With MACE-MPA-0 (machine-learned potential), we obtain for orthorhombic PtCo3Fe3Mn in Pmm2 (+0.8% biaxial strain in the (010) plane) a V/N of 12 Å^3/atom.
With r2SCAN, we obtain for trigonal Sn4CuPd2Co in P3m1 (on the lattice of CoAu2CuSn4) a N(E) within ~0.2 eV of E_F of 0.579 states/eV per atom.